Computed values

1. Pb2SnSe3 (lead tin selenide) (space group #65), (010) face, 9.1 Å film: r2SCAN+rVV10 electron affinity 3.8 eV
2. RhPtAg intermetallic (space group #129), Ag-site Cu (CuAg), 12.5% Cu: PBEsol near-Fermi-level density of states (DOS, window half-width ≈ 0.4 eV) 0.936 states/eV per atom